Computed values

MoSn2 (P6222), (10-11) surface, ending in Sn over Sn and MoSn by r2SCAN meta-GGA → mean tensile surface stress (τ$_{11}$ + τ$_{22}$)/2 1.3 N/m
A15 Mo$_3$Ir, (111) surface, Ir termination above 3 Mo by r2SCAN meta-GGA → work function φ 4.3 eV